AlGaBaO4 (C2) was studied in HSE06, where its ε∞ equals 2.92, its refractive index equals 1.71, its birefringence magnitude equals 0.033, its sub-gap reflectivity R equals 0.068 and its electronic contribution to the polarizability equals 10.0 Å³ per formula unit.
CdMg5S6 (C2/m) (at 300 K) was studied in r²SCAN, where its cubic anharmonic force as a percentage of the harmonic force at classical thermal displacements equals 20 and its % of heat-carrying phonon scattering from 4ph processes equals 13.
IrSiSe (P21/c) (at 600 K) was studied in r²SCAN, where its lattice thermal conductivity along the a axis within a single 100 nm grain equals 5.5 W/m·K, its b-axis lattice thermal conductivity of a single 100 nm grain equals 7.5 W/m·K and its intragranular κ_lat along the c axis (grain size 100 nm) equals 6.8 W/m·K.
Within r2SCAN+U, NiF3 (nickel trifluoride) (R-3) is found to have a V/N of 10.7 Å3/atom.
Within r²SCAN, Ga2S3 (gallium(III) sulfide) (Imm2) is found to have a maximum polar LO phonon wavenumber of 442 cm⁻¹. In the lab, Ga2S3 (γ, F-43m) shows a zone-centre LO phonon of 10.8 THz, or 360 cm⁻¹ (298 K, infrared reflectivity).
Within r²SCAN, BeZn2MgO4 (I-42m) is found to have an energy above the ground-state hull of 76 meV atom⁻¹, a cohesive energy Ec of 4.71 eV/atom and a crystal density of 4.58 g/cm3.
Within r2SCAN+U, MgMo2O4 (Fd-3m) is found to have a cv at 298 K of 0.470 J g⁻¹ K⁻¹.
tetragonal Nb4N3 was studied in r²SCAN, where its median phonon energy weighted by contribution to the resistivity at 77 K equals 16 meV.
PtSr3O6 (R-3) (at 600 K) was studied in r²SCAN, where its 50% thermal conductivity accumulation frequency equals 44 cm⁻¹ and its 90% thermal conductivity accumulation frequency equals 116 cm⁻¹.
Ti2S (Pnnm) was studied in r²SCAN, where its root-mean-square displacement of Ti along one axis at 298 K equals 0.063 Å and its root-mean-square displacement of S along one axis at 298 K equals 0.064 Å.
InZr2(PO4)3 (R-3c) was studied in r²SCAN, where its calculated minimum direct band gap equals 4.37 eV.
Within r2SCAN+SOC, Sn2CaSrTe4 (P2/m) is found to have an intrinsic conductivity normalised by the scattering time τ along the axis of highest σ at 600 K of 3.7e-05 ×10¹⁸ per Ω m s, an intrinsic conductivity normalised by the scattering time τ along the axis of highest σ at 900 K of 0.0034 ×10¹⁸ per Ω m s, an undoped electrical conductivity over relaxation time along the second principal axis at 600 K of 3.4e-05 ×10¹⁸ per Ω m s, an undoped electrical conductivity over relaxation time along the second principal axis at 900 K of 0.0031 ×10¹⁸ per Ω m s, an electrical conductivity divided by relaxation time (undoped, third-best conducting axis, 600 K) of 1.3e-05 ×10¹⁸ per Ω m s and an electrical conductivity divided by relaxation time (undoped, third-best conducting axis, 900 K) of 0.0013 ×10¹⁸ per Ω m s.
monoclinic potassium hexachlorotellurate was studied in r2SCAN+rVV10 (remark: without LO-TO splitting), where its maximum zone-center phonon frequency (no LO-TO splitting) equals 284 cm⁻¹. Experiment gives K2TeCl6 (phase not stated) a highest zone-centre phonon of 301 cm⁻¹ (Raman-active A1g Te-Cl stretch, IR and Raman).
Within r²SCAN, TbB3O6 (terbium metaborate) (Pbcn) (at 600 K) is found to have a cubic anharmonic force as a percentage of the harmonic force at classical thermal displacements of 17, a % of heat-carrying phonon scattering from 4ph processes of 14 and a percentage of lattice thermal conductivity from wave-like tunnelling of 23.
Within r²SCAN, Fe6GeSi (P4/mmm) is found to have a vibrational contribution to the free energy at 50 K of 40 meV atom⁻¹, a vibrational contribution to the free energy at 100 K of 38 meV atom⁻¹, a vibrational contribution to the free energy at 200 K of 26 meV atom⁻¹, a vibrational contribution to the free energy at 298 K of 3 meV atom⁻¹, a vibrational contribution to the free energy at 600 K of -108 meV atom⁻¹ and a vibrational contribution to the free energy at 1000 K of -315 meV atom⁻¹.
Within r2SCAN+SOC, electrons in Cu2CdSnSe3S (Cm) (remark: The undoped crystal's own electrons and holes change the coefficient by 10 μV/K or more up to 10¹⁸ per cm³ at 300 K, up to 10¹⁹ at 600 K and up to 10¹⁹ at 900 K, and the second set's often at heavier doping and lower temperature too. Those values hang on the gap, and on giving electrons and holes the same relaxation time. r2SCAN usually makes a gap too narrow. HSE06 gives these bands a gap of 0.71 eV) is found to have a 300 K Seebeck coefficient when doped to 1e+18 carriers per cubic centimeter of -109 μV K⁻¹ and a 300 K Seebeck coefficient when doped to 1e+19 carriers per cubic centimeter of -56 μV K⁻¹.